Simulation summary

Calculations on the reaction Al(acac)* + F* + Hacac(g) → Al(acac)2* + HF(g) at a top Al atom (originally bonded to 2 O and 2 F) on amorphous Al2O3 with 7.2 F/nm² (simulation cell with a 1.11 nm² cross-section parallel to the surface) with rev-vdW-DF2//r²SCAN+rVV10 (remark: not checked against measurements; crowded by its periodic images; one patch of a glass that a learned potential made; the surface is metastable, as it has a lower form) yield a reaction energy ΔE for taking up the ligand of 0.18 eV.
Calculations on the reaction Hf* + F* + Sn(acac)2(g) → Hf(acac)* + SnF(acac)(g) at a top Hf atom (originally bonded to 5 F and 1 O) on amorphous HfO2 with 6.7 F per nm² (1.19 nm² cell) with HSE06-D3(BJ)//r²SCAN+rVV10 (remark: not checked against measurements; a state may be metastable; one patch of a glass that a learned potential made; the surface is metastable, as it has a lower form) yield a reaction energy ΔE for taking up the ligand of -0.71 eV.
Calculations on the reaction Al* + F* + H(Me2amd)(g) → Al(Me2amd)* + HF(g) (Me2amd = N,N'-dimethylacetamidinate) at a top Al atom (originally bonded to 5 F) on alpha-AlF3(11-20) (simulation cell with a 1.39 nm² cross-section parallel to the surface) with r²SCAN+rVV10 (remark: not checked against measurements) yield a reaction energy ΔE for taking up the ligand of -0.91 eV.
With ωB97M-V//r²SCAN+rVV10, we obtain for the reaction Hf(CH3COO)* + CH3COOH(g) → Hf(CH3COO)2* + H* (on O) at a top Hf atom (originally bonded to 6 O) on clean m-HfO2(-111) (simulation cell with a 1.31 nm² cross-section parallel to the surface) (remark: not checked against measurements; a state may be metastable) a reaction energy ΔE for taking up the ligand of -2.23 eV.